Computed values

Calculations on a Zn atom (in C2H5Zn; bonded to C, and to 3 F of the surface) of reacted ZnEt2 (split into C2H5Zn (on F) and C2H5 (on Al)) on AlN(0001), with three F for every four top Al atoms (coverage 1.00 per nm²) with r²SCAN on r²SCAN+rVV10 geometries (remark: the slab has an unscreened polarization field; other products may be lower) yield a Bader charge of Zn (ground state) of 1.09 e, a Bader charge of Zn (with the core hole, counting its charge) of 1.67 e and an adsorbate's gain of Bader electrons with the core hole (which overstates the charge transfer) of 0.15.